Simulation summary

Calculations on Ga on P's site in zinc-blende GaP in F-43m with r2SCAN with HSE06 band edges yield a luminescence band width at 300 K for capture of a hole by the defect with charge -2 of 0.26 eV.
With r2SCAN+U, we obtain for the (011) surface of Sc3WO7 in C2221 (ending in 0.5 O (out of 3 O) over 3 O and 2 O, from the bulk band edges) an E_vac − E_CBM of 3.89 eV.
Calculations on a neutral Pd-site vacancy in TiPdSi in #62 (Pd-rich regime) with r²SCAN yield a formation energy before geometry optimization of 2.83 eV and a net moment change of 0.0 Bohr magnetons.
With r2SCAN+rVV10, we obtain for a (0001)-oriented HgCdTeS surface in #160 (terminated by half a layer of Hg over S) an electron work function of 5.55 eV.
Calculations on a (100)-oriented Ca2PdPt3Ge4 surface in #115 (terminated by CaPt2Ge2 over CaPdPtGe2) with r²SCAN yield an electron work function of 4.09 eV.
With r2SCAN+rVV10, we obtain for a (110)-oriented Ag2SnSe3 surface in #44 (terminated by half a layer of Ag over Se and Ag and, on the other side, terminated by half a layer of Ag over Se and Sn) a surface energy γ̄ (mean of top and bottom surfaces) of 0.50 J m-2 and an average isotropic surface stress (positive = tensile) of 0.3 N/m.
With r2SCAN with HSE06 band edges, we obtain for an Al-site vacancy in CuAu-ordered GaAlAs2 (remark: further charges may be stable) a N_unpaired (q = +1) of 0.00, a N_unpaired (q = -1) of 2, a N_unpaired (q = -2) of 1 and a N_unpaired (q = -3) of 0.00.
With r²SCAN, we obtain for a neutral Cd-site vacancy in B2 cadmium(II) oxide (Cd-rich regime) (remark: Another defect let the crystal relax to a form that is 137 meV per atom lower, so the crystal is unstable at 0 K, and these numbers are for the undistorted form) a formation energy before geometry optimization of 3.93 eV.
With RPA+ on r2SCAN's orbitals, we obtain for vanadium hopping between interstitial positions in indium(III) phosphide (2+ charge state, unpaired electrons: 3) a migration energy for three-dimensional diffusion of 0.93 eV.
Calculations on a (001)-oriented β-manganese monoboride surface (terminated by MnB over MnB) with r²SCAN yield a surface formation energy of 3.02 J m-2.
With r2SCAN with HSE06 band edges, we obtain for a Ca-on-Ba antisite defect in barium calcium carbonate in #150 (remark: further charges may be stable) a N_unpaired (q = +1) of 1 and a N_unpaired (q = 0) of 0.00.
Calculations on the (010) surface of TiTaN in Pnma (ending in TiTaN over TiTaN) with r²SCAN yield an electron work function of 4.07 eV.